Computed values

Task: estimate the r²SCAN result for NaBi(SeO4)2 in C2/m.
Answer: nearest-neighbour Se–O distance 1.60 Å, nearest-neighbour Na–O distance 2.31 Å and nearest-neighbour Bi–O distance 2.34 Å

Task: estimate the r2SCAN+rVV10 result for C17H12ClNO2 in P-1.
Answer: nearest-neighbour C–Cl distance 1.74 Å

Task: estimate the r²SCAN result for MgNi5As2 in Immm.
Answer: nearest-neighbour Ni–As distance 2.25 Å and nearest-neighbour Mg–As distance 2.84 Å

Task: estimate the r²SCAN result for Ca2Au3Ga4Bi in P-4m2.
Answer: nearest-neighbour Au–Ga distance 2.47 Å, nearest-neighbour Ga–Bi distance 2.81 Å and nearest-neighbour Ca–Au distance 3.34 Å

Q: What does r²SCAN give for PuRu3B2 in P6/mmm?
A: The nearest-neighbour Ru–B distance is 2.18 Å and the distance between nearest plutonium atoms is 2.95 Å.

Q: What does r²SCAN give for Cs7Nb(SO4)6 in R-3?
A: The nearest-neighbour S–O distance is 1.46 Å, the nearest-neighbour Nb–O distance is 1.97 Å and the nearest-neighbour Cs–O distance is 2.97 Å.

Q: What does r²SCAN give for La2RhZn4Ga3 in P-4m2?
A: The nearest-neighbour Zn–Ga distance is 2.48 Å, the nearest-neighbour Rh–Zn distance is 2.52 Å and the nearest-neighbour La–Zn distance is 3.29 Å.

Task: estimate the r2SCAN+U+rVV10 result for MnBr2Cl2 in C2/c.
Answer: nearest-neighbour Mn–Cl distance 2.27 Å and nearest-neighbour Mn–Br distance 2.46 Å

Task: estimate the r²SCAN result for ZnPtTeO6 in P42nm.
Answer: nearest-neighbour Te–O distance 1.94 Å, nearest-neighbour Pt–O distance 2.00 Å and nearest-neighbour Zn–O distance 2.03 Å

Q: What does r2SCAN+rVV10 give for RaCaMgP2 in Cmc21?
A: The nearest-neighbour Mg–P distance is 2.57 Å, the nearest-neighbour Ca–P distance is 2.89 Å and the nearest-neighbour Ra–P distance is 3.37 Å.

Q: What does r2SCAN+rVV10 give for K2MgNp2S6 in C2/m?
A: The nearest-neighbour Mg–S distance is 2.64 Å, the nearest-neighbour Np–S distance is 2.70 Å and the nearest-neighbour K–S distance is 3.17 Å.

Q: What does r²SCAN give for Hf8FeZn2 in C2/m?
A: The nearest-neighbour Hf–Fe distance is 2.69 Å and the nearest-neighbour Hf–Zn distance is 2.73 Å.

Q: What does r²SCAN give for CaSc5In6 in Immm?
A: The nearest-neighbour Sc–In distance is 3.05 Å and the nearest-neighbour Ca–In distance is 3.17 Å.

Q: What does r²SCAN give for CuPd2O4 in Fd-3m?
A: The nearest-neighbour Cu–O distance is 1.99 Å and the nearest-neighbour Pd–O distance is 2.08 Å.

Q: What does r²SCAN give for Mo3Sb7 in Im-3m?
A: The nearest-neighbour Mo–Sb distance is 2.80 Å.

Q: What does r²SCAN give for KAsH in C2/m?
A: The nearest-neighbour As–H distance is 1.54 Å and the nearest-neighbour K–H distance is 2.77 Å.